{"formula": "bismuth vanadate", "sg": "C2", "xc": "r2SCAN", "remark": "signs depend on the cell's orientation", "piezoelectric strain coefficient (d34) [pC/N]": 57.4, "piezoelectric strain coefficient (d36) [pC/N]": -5.3}